DFT results

- amorphous gallium zinc oxide with an atomic Ga:Zn ratio of 5:1, H atom (of a hydroxyl; nearest O at 0.964 and 2.08 Å; its O has Ga at 1.88 Å (which has 5 O), Zn at 2.20 Å (5 O)) at interstitial H (charge -1; as a hydroxyl; nearest metals Ga at 2.6 Å, Zn at 2.7 Å, Ga at 3.1 Å, Ga at 3.2 Å and Ga at 3.3 Å): HSE06 on r2SCAN geometries (remark: such values missed their lab check, which had only other elements; a learned potential made the glass; metals trap two of the electrons, and in HSE06 such forms are almost never as stable as charge +1; includes a lasting rearrangement of the glass) NQCC C_Q for ²H 0.302 MHz, quadrupole asymmetry parameter η 0.02
- Mo(110) whose terrace holds 3.6 F atoms per nm², etch step *MoF + *F → MoF2(g) (the Mo is an adatom, and takes F from the terrace), simulation cell with a 1.12 nm² cross-section parallel to the surface: r2SCAN+rVV10 Bader charge on the reacting F atom in the transition state -0.76 e
- rutile-structured TiO2 with Ti-site co-substitution of 1 La and 1 Sb per 8-f.u. supercell, lowest-energy configuration found, relaxed to zero stress, space group C2, ideal rutile axes with a ≤ b, single domain at 0 K and constant strain: GGA-PBEsol (remark: the same calculation in r2SCAN+rVV10 missed its lab check; the rutile cell is partly reconstructed; functionals give different forms of the rutile cell; the cell is polar, so this may be a frozen ferroelectric's response; undoped rutile TiO2 comes out much too soft) average static dielectric constant 36.7, εa(0) 29.7, static dielectric constant along b 29.7, static permittivity εc 50.8
- niobium trialuminide in I4/mmm, O interstitial, ground-state configuration, O adjacent to 5 Al and 1 Nb: r2SCAN meta-GGA (remark: rough, from a coarse k-mesh) Ω_rel 6.1 Å^3